Calculated properties

ZrTe2S in P21/m, (10-2) surface / rev-vdW-DF2 / vacuum work function: 4.8 eV
pyrochlore erbium pyrogermanate / HSE06 / ΔE_f: -2.7 eV/atom
HgZnGe2As4 in I-4 / the study of doping limits (r²SCAN+rVV10, against HSE06's band edges) / E_CBM − E_pin for n-type doping: -0.34 eV / VBM-referenced Fermi energy at the hole-doping limit: -0.01 eV
Ta4GaB in P4/mcc, (111) surface / r²SCAN / surface energy per unit area: 3.1 J/m^2
PdGeSb in P213 / r²SCAN+rVV10 / crystal density: 8.12 g/cm³ / signed distance to the hull of all other phases (positive above): 144 meV atom⁻¹ / cohesive energy: 3.94 eV/atom / DOS(E_F): 0.53 per eV per atom
Zr4AlN2 (zirconium aluminum nitride) in Cmcm, point defect B_{i} / r²SCAN / E_b of one added B atom: -1.23 eV / volume change on inserting one B atom: 8.0 Å3 / difference in total cell magnetic moment (with minus without one interstitial B atom): 0.00 Bohr magnetons
Li2BaBi2 in I4/mmm / HSEsol / ΔE_f: -0.8 eV/atom
Mg2TiRh3 intermetallic in P-3m1 / r²SCAN / ΔE_f: -0.7 eV/atom